First-principles data

CuTa2O6 [P-42_1m, tetragonal] was studied in PBEsol+SOC (remark: doubtful: it includes the strain energy of another functional's geometry), where its energy relative to the P42/mnm order equals 6.503 meV/atom.

Mn6C2O [P-42_1m, tetragonal] was studied in HSE12 (remark: doubtful: it includes the strain energy of another functional's geometry), where its energy relative to the P42/mnm order equals -55.36 meV/atom.

Within SevenNet-l3i5 (machine-learned potential), Ru2VO6 [P-42_1m, tetragonal] (remark: doubtful: the cells may differ in a second way, such as a distortion that only some of them made, so their differences needn't come from the stated change) is found to have an energy relative to the P42/mnm order of -13.13 meV/atom.

MgBi2O6 [Cmmm] was studied in SCAN (remark: doubtful: it includes the strain energy of another functional's geometry), where its energy relative to the P42/mnm order equals 54.75 meV/atom.

Within HSE06, NiTa2O6 [Cmmm, orthorhombic] (remark: not the ground state; doubtful: it includes the strain energy of another functional's geometry) is found to have an energy relative to the P42/mnm order of 53.91 meV/atom.